Task: estimate the HISS result for CrRb₂Br₄ [I4/mmm].
Answer: net moment 0.57 μB/atom